At the optB86b-vdW level, the (11-20) surface of alpha-NaAlO2 (space group R-3m) (7.2 Å film) shows a CBM depth below vacuum of 2.30 eV.

At the DFT (LDA) level, a neutral N vacancy (site 4 of 5) in In<sub>6</sub>N<sub>5</sub>P (space group P3m1) (36-atom cell) shows an electronic DOS in a window of about ±0.4 eV centered on the Fermi energy of 0.131 states/eV per atom.

At the revPBE+D3(BJ) level, a neutral Pb interstitial in PbBi<sub>4</sub>Te<sub>7</sub> (space group P-3m1) (36-atom cell) shows a computed largest energy gap near the Fermi level of 0.293 eV and a computed HOMO-LUMO gap of 0.000 eV. In experiments on undoped PbBi4Te7 (P-3m1), the band gap is 0.2 eV.

At the DFT-PBE level, the (100) face of D023-ZrGa<sub>3</sub> (8.0 Å film) shows a vacuum work function of 4.08 eV.

At the DFT-PBEsol level, a (001) film of NiAs2 (about 9 Å thick, with Co for the outermost Ni) shows an average nearest-neighbor distance of 2.263 angstrom, a thickness between the outermost atoms of 6.872 angstrom and a shortest interatomic distance between a substituted site and the remainder of the film of 2.216 angstrom.

At the SevenNet-0 (machine-learned potential) level, Co2CuS4 (space group Fd-3m) shows an enthalpy of formation of -0.43 eV per atom.

According to DFT-PBEsol, the (001) face of moganite (silicon dioxide) (13.7 Å film) has a CBM depth below vacuum of 4.78 eV. In the lab, SiO2 (amorphous) shows an electron affinity of 0.9 eV (298 K).

At the PBE+D3(BJ) level, H4MgCdO4 (space group C2/m) shows a density of 3.794 g/cc, an average nearest-neighbor distance of 1.218 angstrom, a cell parameter a of 10.86 angstrom, a unit-cell parameter b of 3.323 angstrom, a c-axis lattice parameter of 5.875 angstrom and a lattice angle β of the conventional cell of 122.3 °.

According to PET-OMat-S (machine-learned potential), NiCu<sub>3</sub> (space group Pmmm) has an enthalpy of formation of 0.01 eV per atom.

According to DFT-PBE, the (110) face of γ-titanium monoaluminide (space group P4/mmm) (14.0 Å film) has an electronic DOS in a window of about ±0.2 eV centered on the Fermi energy of 0.987 states/eV per atom.

At the DFT-PBEsol level, the (010) face of LiC (space group Immm) (16.9 Å film) shows an ionization potential (IP) of 6.21 eV.

According to MACE-MPA-0+D3(BJ) (machine-learned potential), YInGa<sub>2</sub>Al<sub>2</sub>N<sub>6</sub> (space group P1) has an elastic Debye temperature θ<sub>D</sub> of 527.9 K.